Simulation summary

[r2SCAN] LiHfPd6 in P4/mmm: interband ε2 (0.5 eV) = 63, interband ε2 (0.75 eV) = 32, interband ε2 (1 eV) = 21, interband ε2 (1.25 eV) = 16, interband ε2 (1.5 eV) = 20, interband ε2 (2 eV) = 20
[r2SCAN shifted to the HSE06 gap] tetragonal Ba3Sc2F12 in P4/mbm: refractive index at 589 nm (across c) = 1.55, refractive index at 589 nm (along c) = 1.56
[HSE06] ScCmO4 in P4/mmm: computed gap of one spin = 4.83 eV
[r2SCAN] Co2NbGa in Fm-3m: electrons per atom (filled shells, Co 3d) = 7.8, band centre from the Fermi level (filled shells, Co 3d) = -2.16 eV, electrons per atom (filled shells, Nb 4d) = 4.3, band centre from the Fermi level (filled shells, Nb 4d) = -3.05 eV, electrons per atom (filled shells, Ga 4s) = 1.1, band centre from the Fermi level (filled shells, Ga 4s) = -7.78 eV
[r2SCAN] Ba4Cu3Ag in Pmm2: volume = 34.7 Å³/atom
[r2SCAN] Ti2RuAl3 in P63/mmc: site moments (Ti) = 0.29 μB, site moments (Ru) = -0.03 μB
[r2SCAN] Mn6Ni16Si7 in Fm-3m: elastic constant (C11) = 293 GPa, elastic constant (C12) = 124 GPa, elastic constant (C44) = 99.5 GPa
[r2SCAN+rVV10] In2Se in I41/amd: permittivity at 633 nm (ε1) = 7.4, permittivity at 633 nm (ε2) = 24